TiCa$_{4}$N$_{4}$ in P$\bar{1}$, bismuth dopant on a titanium site ($\mathrm{Bi_{Ti}}$), 1-in-4 replacement by PBEsol → substitution energy 6.3 eV
Cu$_{4}$PdSr$_{2}$Sb$_{3}$ in C222, bismuth dopant on an antimony site ($\mathrm{Bi_{Sb}}$) (4-fold site), 1-in-9 replacement by HSE06 → substitution energy 0.5 eV
Al$_{11}$RuY in C2/m, strontium dopant on an yttrium site ($\mathrm{Sr_{Y}}$), 1-in-4 replacement by r2SCAN → substitution energy 0.7 eV
ReWNb$_{2}$Se$_{8}$ in Pmm2, antimony dopant on a selenium site ($\mathrm{Sb_{Se}}$) (site 3 of 4), 1-in-16 replacement by PET-OMat-S (machine-learned potential) (remark: doubtful: it includes the strain energy of another functional's geometry) → substitution energy 1.0 eV
LuHCl, fluorine dopant on a hydrogen site ($\mathrm{F_{H}}$) in a sheet, 1-in-8 replacement by SG4 → substitution energy -3.3 eV
iridium in I4/mmm, scandium on a lattice site ($\mathrm{Sc_{Ir}}$), 1-in-36 replacement by r2SCAN-L (remark: doubtful: it includes the strain energy of another functional's geometry) → substitution energy -2.4 eV
NiCo$_{2}$TiSi$_{5}$ in P3m1, niobium dopant on a titanium site ($\mathrm{Nb_{Ti}}$), 1-in-4 replacement by rev-vdW-DF2 (remark: doubtful: it includes the strain energy of another functional's geometry) → substitution energy 0.5 eV
Nb3S4 in P63/m, Ta substituting for Nb, 1 in 12 by r2SCAN+SOC (remark: doubtful: it includes the strain energy of another functional's geometry) → substitution energy 0.4 eV
NbAg$_{3}$Se$_{2}$Te$_{2}$ in Cmm2, zinc dopant on a silver site ($\mathrm{Zn_{Ag}}$) (site 2 of 2), 1-in-12 replacement by r2SCAN+rVV10 (remark: doubtful: it includes the strain energy of another functional's geometry) → substitution energy 0.0 eV
Ru$_{6}$MoNb in P4/mmm, zirconium dopant on a niobium site ($\mathrm{Zr_{Nb}}$), 1-in-4 replacement by r2SCAN+SOC (remark: doubtful: it includes the strain energy of another functional's geometry) → substitution energy -0.1 eV
rock-salt scandium monosulfide, fluorine dopant on a sulfur site ($\mathrm{F_{S}}$), 1-in-16 replacement by PET-MAD-S 1.6 (machine-learned potential) → substitution energy -0.2 eV
Cu$_{7}$Ag in Cmmm, gold dopant on a silver site ($\mathrm{Au_{Ag}}$), 1-in-4 replacement by PET-MAD-S 1.6 (machine-learned potential) → substitution energy -0.5 eV
Al$_{6}$Cu$_{3}$Ru in P3m1, cadmium dopant on an aluminum site ($\mathrm{Cd_{Al}}$) (site 1 of 6), 1-in-18 replacement by OFR2 (remark: doubtful: it includes the strain energy of another functional's geometry) → substitution energy 0.8 eV
Heusler ScPd2Al in Fm-3m, Si substituting for Al, 1 in 8 by PBEsol → substitution energy 0.4 eV
Zn$_{4}$PdBa$_{2}$Ge$_{3}$ in C222, aluminum dopant on a zinc site ($\mathrm{Al_{Zn}}$) (site 3 of 3), 1-in-12 replacement by PET-OMAD-S (machine-learned potential) → substitution energy -0.4 eV
YTaGe in I4/mmm, Hf substituting for Ta, 1 in 10 by optB88-vdW (remark: doubtful: it includes the strain energy of another functional's geometry) → substitution energy -0.3 eV
Ag$_{2}$CaSe$_{2}$ in P$\bar{3}$m1, cadmium dopant on a silver site ($\mathrm{Cd_{Ag}}$), 1-in-12 replacement by LDA (remark: doubtful: it includes the strain energy of another functional's geometry) → substitution energy 0.5 eV
SnHgCu$_{2}$STe$_{3}$ in Cm, indium dopant on a mercury site ($\mathrm{In_{Hg}}$), 1-in-4 replacement by SG4 (remark: doubtful: it includes the strain energy of another functional's geometry) → substitution energy 0.0 eV
AgNi$_{4}$Zr in F$\bar{4}$3m, copper dopant on a silver site ($\mathrm{Cu_{Ag}}$), 1-in-4 replacement by r2SCAN+rVV10+SOC → substitution energy -0.1 eV
cubic Laves phase Co$_{2}$Ti, calcium dopant on a cobalt site ($\mathrm{Ca_{Co}}$), 1-in-16 replacement by r2SCAN+rVV10 (remark: doubtful: it includes the strain energy of another functional's geometry) → substitution energy 4.2 eV
M'-YTaO4 in P2/c, Sn substituting for Y, 1 in 4 by PBEsol (remark: doubtful) → substitution energy 6.9 eV
As$_{8}$Se$_{3}$ in R$\bar{3}$m, phosphorus dopant on a selenium site ($\mathrm{P_{Se}}$) (6-fold site), 1-in-12 replacement by PET-OMAD-S (machine-learned potential) (remark: doubtful: it includes the strain energy of another functional's geometry) → substitution energy 0.8 eV
MgLi3 in Pm-3m, Al substituting for Li, 1 in 24 by PBEsol (remark: doubtful) → substitution energy -0.3 eV
Nb$_{3}$TiC$_{2}$P$_{2}$ in P3m1, bismuth dopant on a phosphorus site ($\mathrm{Bi_{P}}$) (next to 3 Nb and 3 Ti), 1-in-8 replacement by optB88-vdW (remark: doubtful: it includes the strain energy of another functional's geometry) → substitution energy 3.3 eV
NiFeBaP$_{2}$ in Imm2, potassium dopant on a barium site ($\mathrm{K_{Ba}}$), 1-in-6 replacement by r2SCAN → substitution energy 1.5 eV
ordered CdS$_{0.6}$Te$_{0.4}$ in Cm, nitrogen dopant on a sulfur site ($\mathrm{N_{S}}$) (site 3 of 3), 1-in-9 replacement by PET-OMat-S (machine-learned potential) → substitution energy 3.1 eV
WC-type ruthenium monoboride, cobalt dopant on a ruthenium site ($\mathrm{Co_{Ru}}$), 1-in-18 replacement by HSE06 (remark: doubtful: it includes the strain energy of another functional's geometry) → substitution energy 1.7 eV
Pt5Pd2Zn in Pbam, Ag substituting for Pd, 1 in 8 by PBEsol → substitution energy 0.4 eV
AlCuPt$_{2}$ in P4/mmm, cadmium dopant on a copper site ($\mathrm{Cd_{Cu}}$), 1-in-8 replacement by r2SCAN → substitution energy 0.5 eV
L12 Fe$_{3}$Ge, zinc dopant on a germanium site ($\mathrm{Zn_{Ge}}$), 1-in-8 replacement by r2SCAN (remark: doubtful: it includes the strain energy of another functional's geometry) → substitution energy 0.0 eV
GaZn$_{2}$CaSi in I$\bar{4}$m2, cadmium dopant on a gallium site ($\mathrm{Cd_{Ga}}$), 1-in-5 replacement by MACE-MPA-0 (machine-learned potential) → substitution energy 0.4 eV
ordered Cd$_{0.25}$Zn$_{0.75}$Se$_{0.5}$Te$_{0.5}$ in P3m1, indium dopant on a cadmium site ($\mathrm{In_{Cd}}$), 1-in-4 replacement by SevenNet-0 (machine-learned potential) → substitution energy 0.0 eV